DFT results

* Mo₂Fe₃Co (P6₃/mmc): r²SCAN colour CIELAB (L*) 83, colour CIELAB (a*) 1, colour CIELAB (b*) 0.00, colour CIELAB (C*) 1
* Sc₆Ni₅Rh (Cmmm): r²SCAN colour CIELAB (L*) 65, colour CIELAB (a*) 9, colour CIELAB (b*) -2, colour CIELAB (C*) 9
* Ag₂AuGa (P4/mmm): r²SCAN colour CIELAB (L*) 91, colour CIELAB (a*) -1, colour CIELAB (b*) 6, colour CIELAB (C*) 6
* Pd2Pt2Au3 (C2/m): r²SCAN colour CIELAB (L*) 84, colour CIELAB (a*) 1, colour CIELAB (b*) 5, colour CIELAB (C*) 5
* TbRuSi (Pnma): r²SCAN colour CIELAB (L*) 74, colour CIELAB (a*) 4, colour CIELAB (b*) 0.00, colour CIELAB (C*) 4
* ScTiPd₄Al₂ (P4/mmm): r²SCAN colour CIELAB (L*) 74, colour CIELAB (a*) 1, colour CIELAB (b*) 9, colour CIELAB (C*) 9
* CuZn₅ (Amm2): r²SCAN colour CIELAB (L*) 87, colour CIELAB (a*) 0.00, colour CIELAB (b*) -4, colour CIELAB (C*) 4
* WPtAu (P4/nmm): r²SCAN colour CIELAB (L*) 84, colour CIELAB (a*) 2, colour CIELAB (b*) 6, colour CIELAB (C*) 6
* Y₅CSe₄ (I4/m): r²SCAN colour CIELAB (L*) 45, colour CIELAB (a*) 4, colour CIELAB (b*) -17, colour CIELAB (C*) 17
* Ba₂Pd₆CuSi (C2/m): r²SCAN colour CIELAB (L*) 77, colour CIELAB (a*) 2, colour CIELAB (b*) -2, colour CIELAB (C*) 3
* MgRuAs (Pnma): r²SCAN colour CIELAB (L*) 73, colour CIELAB (a*) 2, colour CIELAB (b*) -4, colour CIELAB (C*) 4
* Ir₄Zn₂InSn (P4/mmm): r²SCAN colour CIELAB (L*) 76, colour CIELAB (a*) -3, colour CIELAB (b*) 4, colour CIELAB (C*) 5
* Ba₂Pd₃CuSn₄ (P-4m2): r²SCAN colour CIELAB (L*) 82, colour CIELAB (a*) -5, colour CIELAB (b*) 23, colour CIELAB (C*) 24
* ScHfRu₂ (P4/mmm): r²SCAN colour CIELAB (L*) 75, colour CIELAB (a*) 0.00, colour CIELAB (b*) 5, colour CIELAB (C*) 5
* SrRu2AsP (I4mm): r²SCAN colour CIELAB (L*) 70, colour CIELAB (a*) 0.00, colour CIELAB (b*) -2, colour CIELAB (C*) 3
* Mg₃Al (Pm-3m): r²SCAN colour CIELAB (L*) 94, colour CIELAB (a*) -1, colour CIELAB (b*) -1, colour CIELAB (C*) 1